Calculated properties

| crystal | symmetry | case | method | formation energy [eV/atom] |
|---|---|---|---|---|
| TaLiO2 | P3m1 | P3m1 configuration, 25% heteroatomic pairs | r²SCAN | -2.0 |
| Mn3FeCo4 | P4/mmm | - | GGA-PBEsol | 0.0 |